Relaxed structures from a DFT study of an N vacancy near the interface of Al2O3 on Al0.25Ga0.75N(0001)

They can include metastable forms and reference structures, such as a clean host or a free molecule. Learned potentials proposed many of the starting structures, and made any amorphous part.

A periodic cell (Al142Ga112H8N149O158, charge +3), relaxed in HSE06:
569
Lattice="11.037 11.47 0 -11.92 11.47 0 -0.3357 -0.4538 23.5157" pbc="T T T"
N -8.396 12.387 0.044
N 3.052 12.355 0.014
N 5.134 14.651 0.044
N 2.566 3.997 0.138
N -0.52 4.786 0.112
N -3.633 5.49 0.067
N 0.798 10.086 0.063
N 2.086 15.471 0.111
N -0.972 16.262 0.094
N -4.09 16.949 0.056
N 0.359 21.57 0.062
N 0.367 1.685 0.214
N 4.701 6.285 0.229
N -4.557 8.591 0.185
N 6.915 8.582 0.192
N -0.074 13.147 0.205
N -3.147 13.858 0.161
N 8.283 13.867 0.157
Ga -4.602 15.126 0.212
N 4.269 17.765 0.198
N 1.735 7.077 0.287
N -1.437 7.839 0.321
N -7.529 9.343 0.251
N 3.942 9.331 0.252
N -2.365 10.922 0.327
N 9.112 10.919 0.332
N 6.093 11.632 0.316
N 1.292 18.556 0.272
N -1.89 19.305 0.322
N -5.384 11.634 0.364
Al 4.733 12.932 0.723
Ga 1.76 13.652 0.712
Ga -1.404 14.481 0.736
Ga 6.905 15.187 0.686
Ga -1.007 3.004 0.755
Ga 1.212 5.255 0.811
Ga -1.909 5.993 0.802
Ga -4.94 6.755 0.773
Ga -8.917 10.623 0.76
Ga 2.561 10.629 0.754
Ga -0.518 11.331 0.8
Ga -9.738 13.65 0.756
Ga 3.88 15.939 0.758
Ga 0.787 16.728 0.787
Ga -2.347 17.458 0.767
Ga -5.392 18.229 0.764
Al 3.048 19.046 0.838
Ga -0.086 19.823 0.834
Ga -0.969 22.812 0.812
Ga 4.278 4.525 0.897
Al 3.472 7.592 0.858
Ga 0.348 8.35 0.852
Ga -2.814 9.078 0.888
Ga 8.662 9.096 0.891
Al -5.811 9.813 0.876
Al 5.655 9.842 0.852
Al -3.631 12.18 0.878
Al 7.837 12.19 0.881
Al -6.754 12.846 0.9
N -6.213 14.659 1.005
N -0.977 2.965 2.709
N -4.965 6.787 2.73
N 6.486 6.8 2.73
N 3.38 7.578 2.744
N 5.637 9.903 2.741
N -8.965 10.63 2.721
N 2.537 10.677 2.718
N 4.725 12.866 2.669
N -9.783 13.631 2.729
N 1.725 13.645 2.693
N -1.385 14.442 2.702
N 6.947 15.191 2.686
N 3.867 15.961 2.72
N 0.784 16.768 2.748
N -2.309 17.467 2.742
N 2.949 19.024 2.727
N 4.173 4.566 2.831
N 1.19 5.313 2.761
N -1.887 6.01 2.758
N 0.379 8.31 2.794
N -2.765 9.07 2.807
N 8.71 9.078 2.813
N -5.82 9.863 2.761
N -0.54 11.373 2.751
N 10.933 11.36 2.754
N -3.701 12.15 2.767
N 7.79 12.147 2.759
N -6.835 12.704 2.799
N -0.054 19.765 2.779
Ga -6.581 14.569 3.172
Al 6.051 11.667 3.34
Al 3.01 12.401 3.338
Ga 5.19 14.666 3.319
Ga 2.114 15.452 3.345
Ga 0.332 1.689 3.367
Ga 2.434 3.982 3.404
Ga -0.568 4.745 3.389
Ga -3.661 5.494 3.358
Ga 4.703 6.321 3.412
Al 1.659 7.048 3.384
Ga -1.416 7.786 3.386
Ga -4.534 8.548 3.414
Ga 6.924 8.646 3.413
Ga -7.625 9.349 3.354
Ga 3.846 9.382 3.356
Ga 0.808 10.107 3.403
Ga -2.291 10.814 3.406
Ga 9.149 10.895 3.396
Al -5.437 11.593 3.403
Al -8.568 12.33 3.4
Ga -0.005 13.14 3.365
Ga 8.278 13.943 3.357
Ga -0.952 16.221 3.405
Ga 4.306 17.748 3.35
Al 1.242 18.508 3.371
Ga -1.824 19.317 3.382
Ga 0.342 21.57 3.404
Ga -2.883 13.656 3.502
Ga -4.004 17.367 3.499
N -6.253 14.683 5.134
N 6.073 11.645 5.238
N 0.296 1.713 5.319
N -2.705 2.47 5.313
N 2.518 3.966 5.334
N -0.563 4.702 5.346
N -3.674 5.538 5.311
N -6.689 6.311 5.307
N 4.789 6.328 5.34
N 1.656 7.032 5.279
N -1.449 7.833 5.334
N -7.647 9.382 5.302
N 3.831 9.389 5.302
N -10.666 10.117 5.346
N 0.82 10.125 5.344
N -2.306 10.832 5.347
N 9.162 10.831 5.343
N -5.389 11.627 5.275
N -8.545 12.355 5.293
N 2.958 12.366 5.253
N -0.131 13.19 5.311
N -3.12 13.932 5.333
N 5.197 14.681 5.276
N 2.098 15.444 5.294
N -0.993 16.175 5.347
N -4.108 17.027 5.329
N 1.217 18.501 5.268
N -1.893 19.298 5.326
N -4.492 8.552 5.361
N 6.98 8.559 5.352
Ga -4.07 3.729 5.922
Ga 4.311 4.502 5.862
Ga -1.886 6.02 5.931
Al -4.953 6.794 5.917
Ga -8.052 7.573 5.921
Ga 3.406 7.594 5.937
Ga 0.338 8.325 5.947
Al -2.748 9.068 5.945
Al 8.729 9.087 5.939
Ga -5.857 9.839 5.935
Ga 5.618 9.879 5.926
Al -8.941 10.613 5.947
Al 2.545 10.635 5.933
Ga 7.837 12.149 5.931
Ga -6.751 12.889 5.873
Ga 4.731 12.901 5.906
Ga -4.525 15.191 5.885
Ga 3.88 15.974 5.895
Ga -0.091 19.793 5.948
Ga -0.102 -0.088 5.972
Ga 2.068 2.182 5.977
Al -0.989 2.954 5.955
Ga 1.201 5.257 5.975
Al 6.5 6.831 5.953
Ga -0.526 11.381 5.979
Ga -3.644 12.102 5.977
Ga 1.666 13.663 5.957
Al -1.38 14.436 5.989
Ga 0.798 16.725 5.962
Ga -2.278 17.501 5.967
N 4.277 4.485 7.801
N -4.948 6.804 7.801
N 6.534 6.807 7.812
N -2.727 9.1 7.834
N 8.75 9.094 7.827
N -8.915 10.598 7.835
N 2.564 10.608 7.829
N -6.757 12.922 7.821
N -4.482 15.167 7.824
N 3.827 15.964 7.832
N -0.062 -0.055 7.922
N 2.05 2.223 7.937
N -0.985 2.903 7.862
N -4.044 3.698 7.871
N 1.246 5.228 7.937
N -1.864 6.011 7.868
N -8.048 7.617 7.868
N 3.426 7.623 7.877
N 0.344 8.317 7.89
N -5.896 9.87 7.87
N 5.583 9.874 7.865
N -0.5 11.42 7.926
N -3.632 12.173 7.901
N 7.84 12.172 7.884
N 4.716 12.915 7.853
N 1.616 13.697 7.925
N -1.416 14.376 7.87
N 0.811 16.694 7.928
N -2.299 17.479 7.879
N -0.096 19.78 7.887
Ga -6.721 6.294 8.423
Ga 4.749 6.294 8.412
Ga -6.293 14.703 8.431
Ga 5.185 14.704 8.446
Al -2.735 2.447 8.465
Al 2.571 3.968 8.474
Ga -0.579 4.715 8.515
Ga -3.64 5.519 8.476
Ga 1.672 7.055 8.52
Ga -1.422 7.789 8.516
Ga -4.517 8.611 8.45
Ga 6.961 8.626 8.454
Al -7.625 9.369 8.478
Al 3.853 9.38 8.479
Ga -10.675 10.093 8.544
Ga 0.811 10.092 8.549
Ga -2.277 10.877 8.522
Ga 9.19 10.886 8.507
Ga -5.428 11.659 8.502
Ga 6.057 11.665 8.509
Ga -8.525 12.389 8.503
Ga 2.956 12.391 8.52
Al -3.169 13.92 8.463
Al 2.135 15.438 8.489
Ga -1.001 16.191 8.526
Ga -4.081 16.99 8.471
Ga 1.24 18.523 8.518
Ga -1.862 19.271 8.52
Al 0.32 1.686 8.553
Al -0.104 13.154 8.56
N -2.704 2.468 10.345
N -6.708 6.277 10.34
N 4.767 6.277 10.324
N -3.14 13.947 10.335
N 2.657 3.981 10.382
N -3.667 5.535 10.421
N -4.537 8.697 10.378
N 6.938 8.698 10.378
N -7.624 9.409 10.367
N 3.852 9.415 10.37
N 9.213 10.882 10.448
N -6.309 14.74 10.358
N 5.162 14.74 10.379
N 2.213 15.449 10.395
N -4.107 17.006 10.409
N 0.3 1.679 10.498
N -0.604 4.697 10.48
N 1.692 7.029 10.486
N -1.416 7.76 10.458
N -10.631 10.043 10.501
N 0.85 10.045 10.51
N -2.262 10.886 10.46
N -5.458 11.676 10.456
N 6.018 11.676 10.465
N -8.548 12.361 10.467
N 2.927 12.362 10.484
N -0.134 13.152 10.5
N -1.037 16.172 10.482
N 1.254 18.499 10.484
N -1.856 19.234 10.456
Ga -4.074 3.715 10.923
Ga 1.235 5.198 10.89
Ga -4.511 15.189 10.912
Ga 0.802 16.671 10.901
Al -1.025 2.931 11.046
Al 4.386 4.561 10.974
Ga -4.973 6.863 10.967
Ga 6.5 6.865 10.957
Ga -7.98 7.595 10.98
Ga 3.494 7.597 10.97
Ga -2.73 9.106 11.011
Ga 8.746 9.11 11.008
Al -5.884 9.904 10.986
Al 5.593 9.91 10.99
Ga -6.795 12.982 11.015
Ga 4.684 12.985 11.034
Al -1.456 14.404 11.043
Al 3.945 16.031 10.995
Ga 2.084 2.228 11.052
Al -8.925 10.599 11.099
Al 2.554 10.603 11.12
Ga -3.639 12.162 11.054
Ga 7.838 12.158 11.063
Ga 1.648 13.7 11.077
Ga -1.941 6.01 11.177
Ga 0.339 8.256 11.153
Ga -11.982 11.283 11.187
Ga -0.497 11.288 11.198
Ga -2.376 17.486 11.166
Ga -0.098 19.728 11.151
H -3.611 12.211 12.593
H 7.877 12.176 12.601
O 1.155 4.991 12.719
O -4.871 7.35 12.729
O 6.6 7.342 12.72
O -6.145 9.901 12.723
O 5.335 9.907 12.728
O -4.57 14.843 12.737
O -7.163 16.239 12.728
O 0.731 16.46 12.728
O -7.599 7.475 12.781
O 3.883 7.476 12.768
O -2.401 8.964 12.829
O -7.172 13.494 12.825
O 6.896 14.84 12.754
O 4.297 16.231 12.76
O -2.852 20.425 12.825
O -1.075 2.979 12.87
O -8.891 10.781 12.891
O 2.595 10.797 12.914
O 4.3 13.494 12.851
O -1.502 14.45 12.864
O 1.878 2.426 12.975
O -2.471 6.116 13.01
O -0.236 10.741 13.002
O 1.439 13.895 12.999
O -2.9 17.592 12.991
O -0.194 19.346 13.046
O -0.686 22.185 12.989
O 0.239 7.881 13.051
Al -3.314 7.652 13.561
Al -6.219 14.858 13.598
Al 5.254 14.855 13.632
Al -3.767 19.112 13.554
Al 0.513 3.558 13.653
Al -6.15 8.292 13.695
Al 5.322 8.293 13.687
Al -3.146 14.318 13.731
Al 0.082 15.031 13.672
Al -2.723 2.856 13.757
Al 4.001 6.033 13.787
Al 0.839 6.375 13.781
Al -7.318 10.729 13.815
Al 4.171 10.735 13.832
Al 3.559 17.508 13.808
Al 0.416 17.849 13.783
Al -0.893 9.201 13.95
Al -1.348 20.65 13.948
Al -8.588 13.626 13.953
Al 2.891 13.629 13.99
Al -10.339 11.142 14.174
Al 1.143 11.162 14.205
O -0.361 5.375 14.608
O 2.416 6.17 14.643
O 8.25 12.75 14.619
O -3.21 12.757 14.622
O -0.784 16.838 14.602
O 6.972 8.567 14.746
O 1.976 17.643 14.666
Al -2.144 5.709 14.793
O -4.508 8.564 14.758
O -6.351 11.862 14.784
O 5.102 11.872 14.82
O -7.77 15.013 14.795
Al -2.556 17.19 14.762
O -6.368 6.784 14.921
O 5.109 6.773 14.909
O -7.236 9.311 14.862
O 4.246 9.303 14.859
O 3.717 14.993 14.857
O 0.44 0.797 15.05
O -1.888 7.603 14.996
O -8.798 12.144 14.961
O 2.656 12.162 15.006
O -2.87 15.435 15.027
O -2.286 19.082 14.978
O -2.44 3.959 15.06
O 0.752 9.65 15.129
O -1.992 10.192 15.123
O 9.481 10.19 15.119
O -0.005 12.265 15.1
O -5.215 14.386 15.056
O 6.264 14.385 15.087
O 0.318 21.123 15.131
Al 9.722 11.91 15.246
Al -1.753 11.911 15.28
O 0.836 3.354 15.388
Al -4.859 12.561 15.408
Al 6.605 12.559 15.434
O 0.389 14.817 15.412
O -3.947 5.853 15.545
O -4.356 17.355 15.464
Al -3.463 9.539 15.838
Al 8.005 9.549 15.836
Al -4.962 7.24 16.009
Al 6.52 7.239 15.984
Al -4.384 15.637 16.108
Al -3.968 4.14 16.189
Al -0.119 4.746 16.328
Al -7.38 12.205 16.298
Al -0.552 16.209 16.326
Al 2.361 6.351 16.407
O -4.189 11.018 16.401
O 7.276 11.016 16.41
Al 4.073 12.226 16.357
Al 1.919 17.814 16.435
Al 0.522 1.934 16.511
Al -7.448 9.025 16.547
Al 4.032 9.033 16.545
Al -7.561 15.342 16.522
Al 0.093 13.397 16.573
Al 3.919 15.323 16.598
O 2.519 8.099 16.739
O -1.169 1.284 16.771
O -1.721 5.696 16.837
O -8.963 8.1 16.75
Al 0.99 9.112 16.777
O -1.633 12.74 16.816
O -2.164 17.172 16.815
Al 0.559 20.591 16.777
O 0.761 6.12 16.895
Al -1.836 7.476 16.905
O 0.311 17.589 16.907
Al -2.257 18.956 16.879
O -3.49 8.18 16.989
O -5.769 12.808 17.004
O 5.712 12.81 17.036
O -8.104 13.734 17.035
O -3.918 19.64 16.968
O 3.37 13.731 17.149
O -5.978 15.977 17.085
O -6.167 7.955 17.225
O 5.324 7.96 17.21
O 5.497 15.882 17.24
O 3.274 5.098 17.271
O -0.669 8.771 17.31
O -7.529 10.668 17.288
O 3.952 10.66 17.299
O 2.84 16.584 17.304
O -1.097 20.25 17.313
O -0.185 3.405 17.554
O -0.678 14.884 17.559
O -2.974 3.704 17.675
O -3.455 15.201 17.65
Al -4.763 11.759 17.903
Al 6.726 11.766 17.929
Al -1.86 2.382 17.954
O -10.408 12.758 17.954
O 1.035 12.822 18.041
Al -2.337 13.876 17.954
O -9.897 9.818 18.378
O 1.562 9.811 18.366
Al -2.81 16.739 18.53
Al -2.397 5.248 18.563
Al -8.871 13.608 18.581
O -3.49 12.615 18.685
O 8.056 12.575 18.655
Al 2.828 13.712 18.829
O -1.752 7.122 18.882
Al -6.413 7.59 18.943
Al 5.066 7.614 18.926
Al -5.99 16.121 18.855
O -2.181 18.584 18.869
Al -1.209 9.201 18.98
Al -1.646 20.667 18.983
O -5.588 10.741 19.093
O 5.901 10.716 19.09
Al -10.412 11.365 19.133
Al 1.07 11.387 19.112
Al 5.45 16.02 19.056
O 2.129 3.559 19.191
Al 2.936 5.221 19.194
O 4.668 5.936 19.249
O -2.811 10.04 19.209
O 8.685 10.017 19.233
Al -7.41 10.584 19.19
Al 4.08 10.578 19.205
O -0.644 10.92 19.201
O 1.662 15.068 19.23
Al 2.49 16.693 19.243
O -1.074 22.386 19.214
Al 0.272 3.38 19.341
O -6.827 5.929 19.319
O -7.73 8.748 19.278
O 3.739 8.74 19.272
O -6.976 14.708 19.334
Al -0.162 14.805 19.328
O 1.695 6.558 19.363
O 1.252 18.042 19.373
O -0.897 2.054 19.48
O -0.83 4.841 19.512
Al 1.944 8.369 19.522
Al -2.097 11.856 19.532
O 2.948 11.996 19.475
O -8.53 12.052 19.473
O -1.409 13.541 19.494
O 4.343 14.672 19.54
O -1.279 16.305 19.524
O -4.403 16.623 19.541
Al 1.511 19.841 19.531
O -3.947 5.119 19.582
Al 9.403 11.862 19.575
Al -0.178 6.577 19.694
Al -4.387 9.619 19.72
Al 7.103 9.62 19.732
Al -0.609 18.048 19.689
O -4.99 8.026 19.808
O 6.479 8.029 19.82
O 0.12 8.43 19.961
O -0.317 19.907 19.966
O 1.138 11.123 21.027
O -10.308 11.166 21.042
Al -6.72 14.444 21.027
O 3.079 5.02 21.134
O 0.589 3.538 21.221
O 3.982 10.532 21.192
O -7.483 10.563 21.186
O 6.271 13.478 21.23
O 0.096 14.971 21.219
O 2.596 16.513 21.178
O -9.425 8.62 21.347
O 2.043 8.582 21.347
O -2.69 11.993 21.27
O 8.849 12.002 21.299
O 2.962 13.671 21.428
Al 4.782 14.33 21.417
O -3.008 15.244 21.449
O 5.349 16.152 21.428
Al -4.345 16.548 21.434
O -2.535 3.764 21.479
Al -3.89 5.04 21.511
O -0.655 6.286 21.463
O -4.268 9.686 21.496
O 7.229 9.678 21.507
Al 2.741 11.845 21.539
O -8.337 13.745 21.502
O -6.158 16.156 21.473
O -1.107 17.765 21.457
O -3.467 6.843 21.607
O -6.661 7.568 21.603
O 4.811 7.553 21.614
O -1.471 9.195 21.619
Al 0.471 9.514 21.62
Al -8.688 11.881 21.565
O -3.913 18.315 21.602
O -1.899 20.671 21.632
Al 0.038 21.007 21.626
Al -0.876 4.463 21.707
Al -4.86 7.991 21.747
O -5.281 13.708 21.694
Al 1.797 15.023 21.734
Al -1.324 15.944 21.66
Al 2.28 3.567 21.769
Al 6.611 8.002 21.751
Al -3.525 13.514 21.764
Al 7.887 13.512 21.776
Al 4.024 17.287 21.84
Al 4.444 5.827 21.874
Al -7.8 8.941 21.892
Al 3.66 8.929 21.896
Al -1.854 7.451 22.007
Al -2.747 10.382 22.018
Al 8.742 10.399 22.025
Al -2.294 18.938 22.004
H 0.029 1.209 22.71
H -0.401 12.672 22.701
H 1.36 6.654 22.784
H 5.784 11.165 22.807
H 0.933 18.122 22.769
H -5.74 11.164 22.856
